Calculated properties

triclinic C₁₁H₂₃N₃OS₂ [P-1, No. 2] / r2SCAN+rVV10 shifted to the HSE06 gap / long-wavelength index of refraction: 1.73 / electronic contribution to the dielectric constant: 3.00 / 589 nm refractive index: 1.77 / static electronic birefringence: 0.139 / optical anisotropy Δn (589 nm): 0.165 / νd: 29
La2ScPt2 [P4/mbm] / r2SCAN meta-GGA / 5d orbital population per La atom (occupied states): 2.2 / occupied La 5d band centre relative to EF: -2.51 eV / 4f orbital population per La atom (occupied states): 0.2 / occupied La 4f band centre relative to EF: -2.30 eV / 3d orbital population per Sc atom (occupied states): 1.6 / occupied Sc 3d band centre relative to EF: -1.60 eV
hexagonal Sc₃Mg₃PtAu₂ [P-62m, No. 189] / r2SCAN meta-GGA / volume-normalized absorption cross section of a small nanosphere in water (400–700 nm): 25 μm²/μm³ / volume-normalized absorption cross section of a small nanosphere in water (700–1350 nm): 5.6 μm²/μm³
monoclinic PrCoC₂ [Cc, No. 9] / r2SCAN meta-GGA / Bader partial charge averaged over Pr sites: 1.73 e / Bader partial charge averaged over Co sites: 0.14 e / Bader partial charge averaged over C sites: -0.94 e
orthorhombic ScZr₂Pt [Immm, No. 71] / r2SCAN meta-GGA / Fermi-level DOS including spin-orbit effects: 0.61 per eV per atom / E_coh with spin-orbit coupling: 5.68 eV/atom
orthorhombic YTa₂CrC₄ [Cmcm, No. 63] / r2SCAN meta-GGA (remark: metallic, and in good metals electrons carry most of the heat) / B/G: 1.89 / longitudinal speed of sound: 6.52 km s⁻¹ / transverse elastic wave velocity vt: 3.63 km s⁻¹ / average sound velocity: 4.04 km s⁻¹ / Debye temp.: 524 K / minimum phonon thermal conductivity: 1.5 W m⁻¹ K⁻¹
tetragonal YBi₂Cu₂O₄Te₂ [I4/mmm, No. 139] / r2SCAN+rVV10 / K0: 72 GPa
hexagonal Sc₅Pd₃ [P6₃/mcm, No. 193] / r2SCAN meta-GGA / resistivity × MFP, worst axis: 22.9 ×10⁻¹⁶ Ω m²
rhombohedral Sc₅Hf₃N₈ [R-3m, No. 166] / r2SCAN meta-GGA / 3d orbital population per Sc atom (occupied states): 1.5 / occupied Sc 3d band centre relative to EF: -4.14 eV / 5d orbital population per Hf atom (occupied states): 2.2 / occupied Hf 5d band centre relative to EF: -4.83 eV / 2p orbital population per N atom (occupied states): 4.2 / occupied N 2p band centre relative to EF: -4.77 eV
triclinic Hf₇TiO₁₆ [P-1, No. 2] / r2SCAN shifted to the HSE06 gap / long-wavelength index of refraction: 2.10 / electronic contribution to the dielectric constant: 4.42 / 589 nm refractive index: 2.14 / static electronic birefringence: 0.071 / optical anisotropy Δn (589 nm): 0.078 / νd: 40
monoclinic Bi₂SnS₄ [C2/m, No. 12] / r2SCAN shifted to the HSE06 gap with spin–orbit coupling / long-wavelength index of refraction: 4.41 / electronic contribution to the dielectric constant: 19.5 / 589 nm refractive index: 3.88 / static electronic birefringence: 0.797 / optical anisotropy Δn (589 nm): 0.134 / direct optical absorption onset E_onset at 1 μm⁻¹: 0.73 eV
YIr3Si2 [Imma] / r2SCAN meta-GGA / color coordinate L*: 75 / a*: -3 / CIELAB yellow-blue coordinate b*: -1 / colour coordinate C* (CIELAB): 4